Formula & System & Theory & Remark & E$_{seg}$,min (from a bulk Mo substitutional site, negative if bound) [eV] \\
\hline
Bi solute at the Σ17 (530)[001] symmetrical tilt GB in bcc Mo & one solute atom per 0.87 nm² & RPBE & the same calculation in r2SCAN missed its lab check & -1.42 \\